{"compound": "superlattice of alternating (001) layers of anatase TiO2 and SiO2", "system": "periodic 5/1 stack of cation planes, vanishing stress tensor, sp. gr. I-4m2", "method": "HSE06 on r2SCAN+rVV10 geometries", "remark": "not checked against measurements; functionals give different space groups", "calculated VBM–CBM gap [eV]": 3.25}
{"compound": "AlN in the flat-layer P6_3/mmc-type hexagonal structure (planarity imposed), with Mg on 8.33% and Ti on 8.33% of cation sites", "system": "in-plane lattice fixed to that of wurtzite (0001) at +2% biaxial strain, one Al40Mg4Ti4N48 special quasirandom structure", "method": "HSE06 on r2SCAN+rVV10 geometries", "remark": "this method missed its lab check", "calculated VBM–CBM gap (counting any defect levels) [eV]": 2.25}